DFT results

When a single Ni adatom on Au(100) is calculated with transition-state theory on r²SCAN+rVV10 (remark: this method missed its lab check on barriers; the prefactor is assumed, and may be tenfold off), the rate per path of exchange with a surface atom (25 °C) is 1.6e+08 s⁻¹, the rate per path of exchange with a surface atom (100 °C) is 1.2e+09 s⁻¹, the rate per path of exchange with a surface atom (250 °C) is 1.3e+10 s⁻¹ and the rate per path of exchange with a surface atom (400 °C) is 4.8e+10 s⁻¹.
We ran transition-state theory on RPBE on a lone Ir ad-atom on Al(110) (remark: the same calculation in r2SCAN+rVV10 missed its lab check on barriers; the adatom is metastable, as it's lower once it enters or rearranges the surface; the prefactor is assumed, and may be tenfold off) and found that its rate per path of exchange with a surface atom (25 °C) is 280000 s⁻¹, its rate per path of exchange with a surface atom (100 °C) is 1e+07 s⁻¹, its rate per path of exchange with a surface atom (250 °C) is 7e+08 s⁻¹ and its rate per path of exchange with a surface atom (400 °C) is 7.8e+09 s⁻¹.
We ran transition-state theory on PBEsol with r²SCAN+rVV10's prefactor on a single W adatom on the Ta(110) surface alloy with 25 at.% Ru in the outermost layer (remark: not checked against measurements; the added element's arrangement is assumed; the prefactor is assumed, and may be tenfold off) and found that its rate per path of exchange with a surface atom (25 °C) is 4.2e-07 s⁻¹, its rate per path of exchange with a surface atom (100 °C) is 0.0027 s⁻¹, its rate per path of exchange with a surface atom (250 °C) is 59 s⁻¹ and its rate per path of exchange with a surface atom (400 °C) is 15000 s⁻¹.
When an isolated W adatom on Cu(110) under 3% biaxial tensile strain is calculated with transition-state theory on r²SCAN+rVV10 (remark: not checked against measurements; the adatom is metastable, as it's lower once it enters or rearranges the surface; functionals disagree on its spin; the prefactor is assumed, and may be tenfold off; only a scale, as the barrier is under 3 kT), the rate per path of exchange with a surface atom (250 °C) is 1.3e+11 s⁻¹ and the rate per path of exchange with a surface atom (400 °C) is 2.4e+11 s⁻¹.
When a single Mo adatom on Mo(110) with Ir in a quarter of its top layer is calculated with transition-state theory on r²SCAN+rVV10 (remark: not checked against measurements; the added element's arrangement is assumed; the prefactor is assumed, and may be tenfold off), the rate per path of exchange with a surface atom (25 °C) is 1.5e-18 s⁻¹, the rate per path of exchange with a surface atom (100 °C) is 1.8e-12 s⁻¹, the rate per path of exchange with a surface atom (250 °C) is 1.6e-05 s⁻¹ and the rate per path of exchange with a surface atom (400 °C) is 0.12 s⁻¹.